DFT results

crystal	case	functional	remark	length of the breaking Ru-O bond in the transition state [Å]	forming O-H bond distance at the TS [Å]	transition-state imaginary-mode wavenumber with immobile slab atoms, sign dropped [cm^-1]	q_Bader(ads) at the TS [e]	E_ZPE(TS) − E_ZPE(IS) [eV]
the reaction Ru(hfac)* + H* → Ru* + Hhfac* on Ru(0001)	Hhfac: hexafluoroacetylacetone (enol), hfac: hexafluoroacetylacetonate	rev-vdW-DF2	the saddle is only one stage's, and another may be higher; the barrier may be far too high, as the path may not begin at the reactant's lowest pose; DFT didn't follow the whole path	2.21	1.43	1181	-0.92	-0.09